Q: What does r²SCAN+rVV10 give for triclinic C16H15N3O6 [P1]?
A: The formation energy per atom is -0.3 eV atom⁻¹.

Q: What does r²SCAN+rVV10 give for hexagonal La3SbN [P63/mmc]?
A: The stiffness matrix element C11 is 105 GPa, the stiffness matrix element C12 is 55.5 GPa, the stiffness matrix element C13 is 30.9 GPa, the stiffness matrix element C33 is 115 GPa and the stiffness matrix element C44 is 30.3 GPa.